Calculated properties

Q: What does r2SCAN meta-GGA give for Sr₂Ba₃CaN₂Sb₂ in Fmmm?
A: The avg. distance from Ba to its 2 NNs is 2.743 angstrom.